Simulation summary

Task: estimate the r²SCAN+D3(BJ) result for Pd1 Pt1 S3 Se1 [Cm].
Answer: average distance d_avg from S to the 3 nearest atoms 2.392 Å and average distance d_avg from Se to the 3 nearest atoms 2.484 Å

Task: estimate the r²SCAN+D3(BJ) result for S1 Se4 Sn2 Te1 Zr1 [Cm].
Answer: average distance d_avg from S to the 3 nearest atoms 2.594 Å and average distance d_avg from Te to the 3 nearest atoms 2.951 Å

Task: estimate the HSE06+D3 result for Mo1 S3 Se1 Te2 W2 [Cm].
Answer: average distance d_avg from S to the 3 nearest atoms 2.399 Å and average distance d_avg from Se to the 3 nearest atoms 2.515 Å

Task: estimate the r²SCAN+rVV10 result for Zr2Pt2TeS2Se5 [Pm].
Answer: average distance d_avg from S to the 3 nearest atoms 2.444 Å and average distance d_avg from Te to the 3 nearest atoms 2.890 Å

Task: estimate the HSE06+D3 result for Pt1 S1 Se5 Sn2 [Cm].
Answer: average distance d_avg from S to the 3 nearest atoms 2.467 Å and average distance d_avg from Se to the 3 nearest atoms 2.634 Å

Task: estimate the r2SCAN meta-GGA result for Cd3 Pb1 S1 Se3 [Cm].
Answer: average distance d_avg from S to the 3 nearest atoms 2.637 Å and average distance d_avg from Se to the 3 nearest atoms 2.665 Å

Task: estimate the r²SCAN+D3(BJ) result for S8 Sn2 Ta1 Ti1 [P2/m].
Answer: average distance d_avg from S to the 3 nearest atoms 2.517 Å

Task: estimate the HSE06 hybrid DFT result for Fe4 S1 Sb4 Se3 [P1].
Answer: average distance d_avg from S to the 3 nearest atoms 2.254 Å